Relaxed structures from a DFT study of Li on Zn's site at the perfect screw dislocation in ZnS (F-43m)

They can include metastable forms and reference structures, such as a clean host or a free molecule. Learned potentials proposed many of the starting structures, and made any amorphous part.

The defect in the dipole's cell (LiS288Zn287, net moment 0.1 μB), relaxed in r2SCAN:
576
Lattice="20.1315 -18.6379 1.9058 19.5898 18.6379 -1.9058 0 0 15.2456" pbc="T T T"
Zn 13.944 9.674 -0.695
Zn 27.185 9.74 -0.739
Zn 24.979 6.632 -0.645
S 24.981 8.965 -0.597
S 13.942 11.992 -0.648
S 22.781 5.845 -0.537
Zn 18.361 6.576 -0.534
S 18.361 8.907 -0.544
Zn 20.556 9.704 -0.511
S 20.548 12.035 -0.394
Zn 16.125 12.781 -0.442
Zn 22.74 12.832 -0.427
S 16.096 15.099 -0.184
S 22.697 15.162 -0.198
Zn 18.267 15.901 -0.128
S 1.877 -0.385 0.175
Zn 4.055 0.425 0.223
Zn 37.14 0.337 0.275
S 29.586 -3.434 0.4
Zn 11.92 -2.742 0.399
S 34.958 -0.471 0.388
S 8.469 -0.349 0.413
S 4.031 2.75 0.447
Zn 6.22 3.54 0.618
Zn 29.632 -5.725 0.706
Zn 32.725 3.443 0.665
S 6.227 5.868 0.662
Zn 30.525 0.331 0.819
S 32.713 5.786 0.801
S 30.52 2.679 0.869
Zn 8.435 6.623 0.876
Zn 10.634 9.759 0.921
Zn 28.297 6.61 1.033
Zn 9.794 -5.763 1.132
S 10.656 2.684 1.061
S 12.851 5.788 1.111
S 28.291 8.948 1.139
Zn 10.635 0.357 1.157
S 26.089 5.859 1.245
S 15.056 8.888 1.222
S 7.593 -6.559 1.314
Zn 12.864 3.452 1.262
Zn 26.094 3.527 1.294
Zn 15.055 6.559 1.271
Zn 23.868 9.734 1.324
S 9.81 -3.43 1.365
S 17.287 2.682 1.437
S 19.474 5.812 1.378
Zn 21.67 6.609 1.37
S 21.67 8.941 1.387
Zn 17.251 9.678 1.359
Li 31.746 -2.702 1.487
S 28.333 -0.351 1.497
S 23.899 2.744 1.46
Zn 19.481 3.481 1.486
S 17.246 12.005 1.46
S 23.862 12.067 1.457
Zn 19.433 12.804 1.525
Zn 5.29 -2.665 1.641
S 15.13 -0.456 1.565
S 21.748 -0.385 1.732
Zn 17.317 0.352 1.65
Zn 23.935 0.418 1.683
Zn 21.574 15.936 1.737
S 19.393 15.131 1.756
S 19.665 -3.51 2.051
Zn 15.257 -2.762 2.071
Zn 21.851 -2.705 2.066
S 5.167 -0.358 2.11
S 38.298 -0.417 2.14
Zn 0.758 0.389 2.103
S 26.286 -3.451 2.197
Zn 28.483 -2.642 2.216
Zn 19.742 -15.162 2.329
S 17.518 -6.635 2.346
S 24.131 -6.571 2.345
Zn 19.709 -5.837 2.282
S 13.086 -3.555 2.311
Zn 7.337 0.452 2.321
S 17.551 -15.963 2.384
S 19.742 -12.828 2.433
Zn 21.937 -12.03 2.441
S 21.94 -9.697 2.421
Zn 17.525 -8.967 2.449
Zn 26.337 -5.784 2.443
Zn 33.806 0.323 2.362
Zn 15.326 -12.085 2.543
Zn 24.139 -8.903 2.482
S 33.84 2.676 2.542
S 7.336 2.77 2.535
S 15.328 -9.751 2.585
Zn 13.107 -5.871 2.556
S 31.642 -0.432 2.646
S 28.566 -9.682 2.665
S 30.763 -6.549 2.677
Zn 31.609 6.584 2.733
Zn 29.412 3.482 2.817
S 9.542 5.823 2.812
Zn 10.904 -8.919 2.871
Zn 9.539 3.488 2.921
S 29.404 5.823 2.912
S 11.738 8.931 2.86
S 10.904 -6.582 2.991
Zn 11.745 6.597 2.985
Zn 32.964 -5.794 3.14
Zn 13.945 9.675 3.109
Zn 27.186 9.741 3.071
S 11.806 -0.518 3.213
S 13.97 2.655 3.199
S 27.205 2.763 3.19
S 16.165 5.781 3.192
Zn 24.981 6.632 3.164
S 24.982 8.966 3.213
S 13.947 11.996 3.153
Zn 6.472 -5.787 3.251
Zn 16.168 3.448 3.32
S 22.782 5.846 3.273
Zn 18.362 6.576 3.276
S 18.363 8.908 3.266
Zn 20.558 9.705 3.299
S 32.989 -3.512 3.433
Zn 8.589 -2.62 3.426
Zn 13.982 0.314 3.421
Zn 27.226 0.437 3.407
S 20.596 2.717 3.404
Zn 22.789 3.514 3.361
S 20.55 12.036 3.417
Zn 16.132 12.777 3.371
Zn 22.742 12.833 3.384
S 6.422 -3.449 3.498
S 18.445 -0.416 3.586
S 25.042 -0.359 3.607
Zn 20.632 0.389 3.614
S 22.697 15.163 3.614
Zn 35.122 -2.772 3.678
S 16.125 15.097 3.651
Zn 18.293 15.907 3.692
Zn 18.553 -2.735 3.935
S 16.372 -3.541 3.995
S 22.973 -3.474 3.999
S 1.879 -0.382 3.986
Zn 4.058 0.427 4.034
Zn 25.165 -2.669 4.056
Zn 37.177 0.358 4.08
S 20.863 -15.919 4.221
S 20.823 -6.6 4.2
Zn 16.41 -5.865 4.248
Zn 23.019 -5.803 4.229
Zn 11.92 -2.741 4.21
S 35.004 -0.449 4.188
S 8.469 -0.348 4.224
Zn 16.443 -15.185 4.311
Zn 23.052 -15.119 4.262
S 23.052 -12.788 4.349
Zn 18.636 -12.06 4.346
Zn 20.833 -8.932 4.32
S 29.679 -3.412 4.302
S 4.032 2.752 4.258
S 16.441 -12.848 4.433
S 18.637 -9.726 4.352
S 25.254 -9.666 4.404
S 27.458 -6.552 4.384
Zn 6.221 3.541 4.429
Zn 25.249 -11.997 4.459
Zn 14.22 -8.977 4.504
Zn 27.46 -8.886 4.542
S 14.22 -6.648 4.45
Zn 29.663 -5.738 4.544
Zn 32.728 3.462 4.475
S 6.227 5.869 4.473
Zn 30.541 0.404 4.571
S 32.718 5.801 4.615
S 12.012 -9.716 4.748
S 30.515 2.731 4.703
Zn 8.434 6.621 4.688
Zn 10.635 9.736 4.737
Zn 28.297 6.614 4.846
Zn 9.795 -5.762 4.943
S 10.656 2.685 4.872
S 12.851 5.789 4.919
Zn 10.634 0.357 4.967
S 15.056 8.888 5.028
S 28.291 8.952 4.951
S 7.593 -6.558 5.125
Zn 12.864 3.453 5.072
Zn 26.092 3.533 5.104
S 26.089 5.864 5.057
Zn 15.055 6.558 5.08
Zn 23.869 9.733 5.135
S 9.809 -3.429 5.176
S 17.287 2.682 5.247
S 19.474 5.813 5.189
Zn 21.671 6.609 5.181
S 21.671 8.941 5.197
Zn 17.252 9.673 5.169
Zn 31.819 -2.729 5.284
S 28.355 -0.327 5.319
S 23.897 2.748 5.271
Zn 19.481 3.481 5.296
S 17.249 12.001 5.272
S 23.862 12.067 5.268
Zn 19.436 12.801 5.337
S 15.13 -0.456 5.375
Zn 5.29 -2.665 5.452
S 21.746 -0.383 5.542
Zn 17.317 0.352 5.46
Zn 23.931 0.422 5.492
S 19.4 15.128 5.577
Zn 21.58 15.936 5.553
S 19.666 -3.507 5.861
Zn 15.256 -2.761 5.881
Zn 21.853 -2.703 5.875
S 5.167 -0.358 5.922
Zn 0.768 0.393 5.917
S 26.295 -3.443 6.009
S 38.308 -0.413 5.954
Zn 19.753 -15.152 6.141
Zn 19.711 -5.835 6.093
S 13.085 -3.554 6.122
Zn 28.472 -2.607 6.06
Zn 33.84 0.309 6.133
Zn 7.337 0.451 6.132
S 17.564 -15.948 6.195
S 19.749 -12.82 6.245
S 21.946 -9.691 6.232
S 17.52 -6.632 6.157
S 24.138 -6.565 6.156
Zn 21.943 -12.024 6.253
Zn 17.528 -8.963 6.26
Zn 24.144 -8.898 6.294
Zn 26.343 -5.779 6.259
S 33.834 2.658 6.346
S 7.336 2.769 6.346
Zn 15.332 -12.078 6.354
S 15.331 -9.745 6.397
Zn 13.107 -5.871 6.367
S 31.663 -0.509 6.357
S 28.564 -9.683 6.477
S 30.765 -6.57 6.507
Zn 31.608 6.587 6.547
Zn 29.399 3.501 6.641
S 9.541 5.82 6.623
Zn 10.904 -8.917 6.684
Zn 9.538 3.485 6.733
S 29.4 5.835 6.732
S 11.739 8.921 6.675
S 10.904 -6.58 6.803
Zn 11.746 6.587 6.798
Zn 32.971 -5.855 6.949
Zn 13.947 9.663 6.92
Zn 27.186 9.742 6.884
S 11.806 -0.518 7.024
S 13.97 2.654 7.01
S 27.196 2.771 7.006
S 16.165 5.778 7.001
Zn 24.98 6.634 6.977
S 24.981 8.967 7.025
S 13.949 11.987 6.964
Zn 6.473 -5.787 7.063
Zn 16.168 3.445 7.131
S 22.781 5.847 7.085
Zn 18.362 6.574 7.087
S 18.364 8.905 7.077
Zn 20.559 9.702 7.11
S 32.947 -3.545 7.224
Zn 8.589 -2.62 7.237
Zn 13.982 0.312 7.232
Zn 27.212 0.447 7.211
S 20.594 2.717 7.215
Zn 22.787 3.516 7.172
S 20.551 12.033 7.229
Zn 16.136 12.772 7.181
Zn 22.743 12.831 7.196
S 6.422 -3.449 7.309
S 18.442 -0.416 7.397
S 25.034 -0.357 7.416
Zn 20.629 0.39 7.424
S 16.1 15.093 7.449
S 22.699 15.16 7.428
Zn 35.116 -2.764 7.468
Zn 18.276 15.901 7.502
Zn 18.549 -2.735 7.743
S 16.37 -3.541 7.805
S 22.972 -3.474 7.808
S 1.88 -0.383 7.801
Zn 4.058 0.426 7.847
Zn 25.162 -2.665 7.867
Zn 37.173 0.35 7.89
S 20.867 -15.917 8.034
S 20.823 -6.601 8.011
Zn 23.019 -5.803 8.04
Zn 11.92 -2.742 8.022
S 34.99 -0.457 7.99
S 8.468 -0.349 8.035
Zn 16.439 -15.191 8.121
Zn 23.055 -15.117 8.074
Zn 20.832 -8.933 8.131
Zn 16.409 -5.865 8.059
S 29.667 -3.421 8.133
S 4.032 2.75 8.071
S 16.438 -12.854 8.243
S 23.053 -12.787 8.161
Zn 18.634 -12.063 8.158
S 18.637 -9.728 8.163
S 25.254 -9.666 8.217
S 27.456 -6.555 8.199
Zn 6.221 3.538 8.241
Zn 25.25 -11.998 8.271
Zn 14.22 -8.976 8.316
S 14.219 -6.647 8.262
Zn 32.725 3.444 8.281
S 6.225 5.866 8.285
Zn 27.46 -8.89 8.356
Zn 29.66 -5.751 8.369
Zn 30.508 0.348 8.383
S 32.713 5.785 8.423
S 30.517 2.683 8.493
Zn 8.433 6.615 8.5
S 12.012 -9.714 8.561
Zn 10.633 9.723 8.552
S 10.655 2.682 8.683
S 12.851 5.783 8.731
Zn 28.293 6.617 8.665
Zn 9.795 -5.763 8.755
Zn 10.634 0.355 8.779
S 15.059 8.878 8.836
S 28.29 8.953 8.766
S 7.593 -6.558 8.937
Zn 12.864 3.447 8.884
Zn 26.084 3.536 8.92
S 26.085 5.866 8.872
Zn 15.056 6.55 8.89
Zn 23.868 9.733 8.948
S 9.809 -3.429 8.988
S 19.473 5.812 9.001
Zn 21.67 6.608 8.993
S 21.67 8.94 9.01
Zn 17.252 9.671 8.981
Zn 31.776 -2.741 9.125
S 28.334 -0.351 9.12
S 17.286 2.682 9.06
S 23.892 2.749 9.083
Zn 19.48 3.48 9.109
S 17.249 11.999 9.082
S 23.862 12.066 9.08
Zn 19.435 12.8 9.148
S 15.129 -0.456 9.187
Zn 5.292 -2.666 9.265
Zn 17.316 0.352 9.273
Zn 23.923 0.423 9.303
S 21.74 -0.384 9.352
S 19.393 15.126 9.384
Zn 21.573 15.933 9.363
S 19.658 -3.511 9.67
Zn 15.256 -2.762 9.693
Zn 21.843 -2.704 9.68
S 5.166 -0.36 9.735
Zn 0.759 0.387 9.729
S 26.281 -3.45 9.818
S 38.297 -0.419 9.766
Zn 19.707 -5.838 9.902
S 13.085 -3.555 9.934
Zn 28.46 -2.629 9.904
Zn 33.833 0.302 9.945
Zn 7.336 0.448 9.944
S 17.557 -15.955 10.005
Zn 19.749 -15.157 9.952
S 21.942 -9.695 10.044
S 17.517 -6.636 9.968
S 24.132 -6.57 9.968
S 19.745 -12.824 10.056
Zn 21.94 -12.028 10.064
Zn 17.524 -8.968 10.071
Zn 24.14 -8.903 10.106
Zn 26.336 -5.785 10.074
Zn 15.326 -12.086 10.165
S 15.327 -9.752 10.208
Zn 13.106 -5.871 10.18
S 31.658 -0.523 10.158
S 33.828 2.648 10.156
S 7.334 2.766 10.158
S 28.561 -9.69 10.289
S 30.764 -6.584 10.32
Zn 29.403 3.472 10.441
S 9.539 5.814 10.435
Zn 31.606 6.577 10.357
Zn 10.904 -8.918 10.497
Zn 9.537 3.481 10.545
S 29.402 5.812 10.538
S 11.738 8.91 10.487
S 10.904 -6.581 10.616
Zn 11.744 6.579 10.61
Zn 13.949 9.646 10.729
Zn 27.184 9.742 10.698
Zn 32.969 -5.872 10.765
S 11.806 -0.519 10.837
S 13.969 2.653 10.823
S 27.196 2.761 10.813
S 16.163 5.78 10.816
Zn 24.977 6.634 10.791
S 24.98 8.967 10.838
S 13.956 11.962 10.762
Zn 6.472 -5.788 10.875
Zn 16.168 3.446 10.944
S 22.779 5.845 10.898
Zn 18.36 6.574 10.9
S 18.361 8.905 10.891
Zn 20.556 9.702 10.923
S 32.937 -3.564 11.012
Zn 8.59 -2.621 11.05
Zn 13.982 0.312 11.044
Zn 27.206 0.438 11.024
S 20.593 2.715 11.028
Zn 22.785 3.514 10.987
S 20.549 12.033 11.041
Zn 16.132 12.774 10.992
Zn 22.741 12.831 11.008
S 6.423 -3.45 11.122
S 18.442 -0.418 11.209
S 25.025 -0.361 11.223
Zn 20.629 0.387 11.239
S 22.697 15.16 11.237
Zn 35.103 -2.774 11.284
S 16.097 15.091 11.258
Zn 18.267 15.899 11.312
S 16.37 -3.543 11.617
S 22.95 -3.481 11.614
Zn 18.55 -2.737 11.557
S 1.874 -0.386 11.613
Zn 25.135 -2.672 11.667
Zn 37.161 0.343 11.705
Zn 4.053 0.423 11.658
S 20.861 -15.922 11.845
S 20.815 -6.606 11.821
Zn 11.92 -2.742 11.834
S 34.977 -0.465 11.805
S 8.469 -0.35 11.847
Zn 16.434 -15.197 11.933
Zn 23.05 -15.122 11.886
Zn 20.827 -8.938 11.942
Zn 16.408 -5.868 11.87
Zn 23.009 -5.809 11.85
S 29.657 -3.431 11.933
S 4.028 2.747 11.882
S 23.049 -12.792 11.972
Zn 18.629 -12.068 11.969
S 18.631 -9.734 11.975
S 25.249 -9.672 12.028
S 27.449 -6.562 12.009
S 16.433 -12.86 12.055
Zn 25.246 -12.003 12.083
Zn 14.218 -8.981 12.127
S 14.218 -6.652 12.073
Zn 32.722 3.434 12.096
Zn 6.218 3.534 12.052
S 6.222 5.861 12.096
Zn 27.456 -8.896 12.169
Zn 29.656 -5.761 12.182
Zn 30.49 0.328 12.227
S 32.711 5.777 12.235
S 30.516 2.666 12.303
Zn 8.43 6.609 12.311
S 12.01 -9.723 12.371
Zn 10.628 9.717 12.362
S 10.655 2.682 12.496
S 12.85 5.785 12.546
Zn 28.296 6.607 12.471
Zn 9.794 -5.763 12.567
Zn 10.634 0.355 12.591
S 28.291 8.946 12.575
S 7.592 -6.558 12.75
Zn 12.864 3.449 12.697
Zn 26.088 3.529 12.731
S 26.087 5.86 12.682
Zn 15.054 6.556 12.707
S 15.053 8.885 12.658
S 9.81 -3.43 12.8
S 19.473 5.811 12.813
Zn 21.669 6.608 12.806
S 21.669 8.941 12.822
Zn 17.249 9.674 12.794
Zn 23.867 9.733 12.76
S 28.318 -0.381 12.921
S 17.286 2.681 12.872
S 23.895 2.744 12.896
Zn 19.48 3.48 12.921
S 17.244 12.001 12.895
S 23.861 12.067 12.892
Zn 31.778 -2.795 12.964
S 15.13 -0.457 12.999
Zn 19.431 12.801 12.96
Zn 5.29 -2.666 13.076
Zn 17.317 0.351 13.086
Zn 23.928 0.417 13.119
S 21.743 -0.387 13.166
S 19.393 15.127 13.192
Zn 21.573 15.934 13.173
S 19.66 -3.512 13.485
Zn 15.257 -2.763 13.505
Zn 21.847 -2.707 13.499
S 5.166 -0.36 13.546
Zn 0.75 0.385 13.542
S 26.235 -3.466 13.608
S 38.288 -0.421 13.581
Zn 19.706 -5.84 13.715
S 13.085 -3.556 13.745
Zn 28.422 -2.684 13.717
S 17.551 -15.961 13.817
Zn 19.743 -15.162 13.764
S 17.516 -6.638 13.78
S 24.118 -6.58 13.777
Zn 33.822 0.293 13.771
Zn 7.336 0.449 13.756
S 19.74 -12.829 13.868
Zn 21.935 -12.033 13.876
S 21.936 -9.701 13.855
Zn 17.522 -8.97 13.883
Zn 24.134 -8.91 13.917
Zn 26.321 -5.795 13.882
Zn 15.324 -12.09 13.977
S 15.326 -9.756 14.019
Zn 13.106 -5.873 13.99
S 31.653 -0.54 13.991
S 33.826 2.644 13.971
S 7.335 2.767 13.97
S 28.556 -9.698 14.1
S 30.761 -6.599 14.124
S 9.541 5.818 14.247
Zn 31.607 6.577 14.167
Zn 10.903 -8.921 14.307
Zn 29.407 3.471 14.251
S 29.403 5.811 14.346
S 11.738 8.922 14.301
S 10.904 -6.584 14.426
Zn 9.538 3.485 14.356
Zn 11.744 6.59 14.424
Zn 32.977 -5.881 14.554
S 11.806 -0.519 14.648
S 13.97 2.654 14.635
S 27.201 2.754 14.622
S 16.164 5.781 14.628
Zn 6.471 -5.787 14.687
S 32.926 -3.62 14.8
Zn 27.22 0.429 14.829
S 20.595 2.715 14.839
Zn 16.168 3.447 14.756
Zn 22.788 3.513 14.798
S 6.422 -3.449 14.933
Zn 8.59 -2.62 14.861
Zn 13.982 0.313 14.856
S 18.444 -0.418 15.021
S 25.036 -0.367 15.038
Zn 35.047 -2.793 15.09
Zn 20.632 0.387 15.051
S 16.371 -3.543 15.429
S 22.963 -3.48 15.434
Zn 18.551 -2.736 15.37
Zn 25.157 -2.679 15.491
S 20.817 -6.606 15.634
S 20.858 -15.924 15.656
Zn 16.431 -15.2 15.747
Zn 23.047 -15.125 15.697
Zn 16.408 -5.867 15.682
Zn 23.012 -5.809 15.664
S 23.046 -12.794 15.784
Zn 18.629 -12.068 15.781
S 18.632 -9.734 15.786
S 25.245 -9.677 15.839
Zn 20.827 -8.938 15.754
S 27.436 -6.574 15.814
S 16.433 -12.862 15.867
Zn 25.243 -12.006 15.894
Zn 14.218 -8.98 15.938
S 14.218 -6.651 15.884
Zn 27.45 -8.901 15.978
S 12.011 -9.723 16.182
